First-principles data

[TASK on r²SCAN geometries] P6₃mc phase of ZnO with 2.08% of its zinc atoms replaced by molybdenum (8.8×10²⁰ cm⁻³), regularly spaced neutral dopants, constrained to the pristine r2SCAN cell, no SO coupling (remark: not checked against measurements): mean energy of the second-lowest minority-spin Mo d level in the conduction band (above the valence band edge) = 4.92 eV, bottom of the second-lowest minority-spin Mo d level in the conduction band (above the valence band edge) = 4.69 eV, top of the second-lowest minority-spin Mo d level in the conduction band (above the valence band edge) = 5.35 eV, filling of the second-lowest minority-spin Mo d level in the conduction band = 0.0 %, share on Mo of the second-lowest minority-spin Mo d level in the conduction band = 57 %
[r2SCAN] SnO2 (P42/mnm) with Mo on 2.08% of the Sn sites (5.7×10²⁰ cm⁻³), periodic array of neutral dopants, at the undoped r2SCAN lattice, no spin-orbit coupling (remark: not checked against measurements; dopant states pin the Fermi level, so the carrier count is an estimate): mean energy of the second-lowest minority-spin Mo d level in the conduction band (above the valence band edge) = 4.27 eV, bottom of the second-lowest minority-spin Mo d level in the conduction band (above the valence band edge) = 4.15 eV, top of the second-lowest minority-spin Mo d level in the conduction band (above the valence band edge) = 4.37 eV, filling of the second-lowest minority-spin Mo d level in the conduction band = 0.0 %, share on Mo of the second-lowest minority-spin Mo d level in the conduction band = 52 %